Simulation summary

rhombohedral Al7As4Sb3 (R3)
functional: HSE
formation enthalpy: -0.47 eV atom⁻¹

CaCrO4 (Imma)
functional: GGA-PBEsol
formation enthalpy: -2.40 eV atom⁻¹
lab value: CaCrO4 (tetragonal, I41/amd): formation enthalpy -1379 kJ/mol

rhombohedral CuNa4P2 (R-3m)
functional: MACE-MPA-0 (machine-learned potential)
formation enthalpy: -0.31 eV atom⁻¹

NiPt5Zn4 (P4/mmm)
functional: MACE-MPA-0 (machine-learned potential)
formation enthalpy: -0.47 eV atom⁻¹

tetragonal NiRuSc2 (P4/mmm)
functional: r²SCAN
formation enthalpy: -0.60 eV atom⁻¹

triclinic C9H11NO3 (P1)
functional: rVV10
formation enthalpy: -0.35 eV atom⁻¹

Sc2IrNi2Pt (C2/c)
functional: DFT-LDA
remark: doubtful: it includes the strain energy of another functional's geometry
formation enthalpy: -0.76 eV atom⁻¹

Zr3Pd5 (P4/mmm)
functional: GGA-PBEsol
formation enthalpy: -0.75 eV atom⁻¹

orthorhombic BiGaLaP (C2221)
functional: r²SCAN
formation enthalpy: -0.78 eV atom⁻¹

rhombohedral CoPbRhTi (R3m)
functional: r²SCAN
remark: doubtful: it includes the strain energy of another functional's geometry
formation enthalpy: -0.26 eV atom⁻¹

Au2CuIn4 (R-3m)
functional: BEEF-vdW
formation enthalpy: -0.11 eV atom⁻¹

NbV2Si (Ama2)
functional: r²SCAN
formation enthalpy: -0.42 eV atom⁻¹

SnGeSe4 (C2/m)
functional: r2SCAN+rVV10
formation enthalpy: -0.28 eV atom⁻¹

orthorhombic CdPb3S4 (Amm2)
functional: rev-vdW-DF2
formation enthalpy: -0.58 eV atom⁻¹

Lu2Co3NiSi4 (C222)
functional: PET-OMat-S (machine-learned potential)
formation enthalpy: -0.81 eV atom⁻¹

monoclinic AgAlAu4 (C2/m)
functional: GGA-PBEsol
formation enthalpy: -0.18 eV atom⁻¹